Calculated properties

Formula, Space group, Case, Functional, Remark, Migration energy E_m within the (010) plane excluding ZPE [eV], E_m in the (010) plane (incl. r2SCAN ZPE) [eV]
Mo2C, Pbcn, B migration by the interstitial mechanism, PBEsol on rescaled r2SCAN geometries, not checked against measurements, 2.63, 2.62